First-principles data

Calculations on NbMoAs4 in Cm (ε = +2.4% along [010], all other strain components zero) with RPBE+SOC yield an electronic density of states near the Fermi level (within about 0.2 eV) of 0.503 states/eV per atom. Calculations on LiAgTa2O6 in R32 (-1.5% equibiaxial strain in (0001)) with DFT-PBEsol yield a CBM effective mass of 0.63 m₀. With DFT-PBEsol, we obtain for CdAg6Cl8 in Fm-3m a crystallographic density Dx of 5.375 g/cc, an average distance from each atom to its closest neighbor of 2.677 Å, an a-axis length of 10.88 Å and an average Cd-site bond length (6 nearest neighbors) of 2.626 Å. With DFT-PBE, we obtain for an ultrathin sheet of ordered NiSe0.5Te0.5 an electronic density of states near the Fermi level (within about 0.2 eV) of 0.907 states/eV per atom. With PET-MAD-S 1.6 (machine-learned potential), we obtain for ordered InSb0.8As0.2 in R3m (remark: without LO-TO splitting) a highest optical phonon frequency at Γ of 210 1/cm. With DFT-r2SCAN, we obtain for Ba6Cr5O15 in R32 a magnetization M of 0.46 μB per atom. With DFT-PBE, we obtain for a sheet of VSeTe (-1% biaxial strain in its plane) an average distance from each atom to its closest neighbor of 2.567 Å, an out-of-plane distance between the outermost atoms of 3.558 Å, a shortest center-to-vertex distance in the V coordination polyhedron of 2.496 Å and a longest V bond length in the first coordination shell of 2.708 Å. With DFT-PBE, we obtain for Sn2CN4 in Aea2 a CBM effective mass of 0.61 m₀. With RPBE, we obtain for Mn3AuZn2 in Cmmm (uniaxially strained by +1.6% along [001]) an electronic density of states near the Fermi level (within about 0.2 eV) of 0.806 states/eV per atom, a spin polarization near EF of -62.30 % and a max. atomic spin moment ms of 3.329 μB. With DFT-PBEsol, we obtain for rhombohedral lithium niobate in R3c (ε = +2% along [11-20], all other strain components zero) an orientationally averaged effective hole mass (harmonic average) of 1.967 m₀, an E_strain of 2.147 meV atom⁻¹ and a tension-positive uniaxial stress of 3.780 GPa. Calculations on RhCo4 in I4/mmm with MACE-MPA-0 (machine-learned potential) yield a lowest zone-center optical phonon frequency (negative if imaginary) of 112.7 1/cm. Calculations on SnC2O6 in C2 with SevenNet-l3i5 (machine-learned potential) (remark: without LO-TO splitting) yield a highest optical phonon frequency at Γ of 1093 1/cm.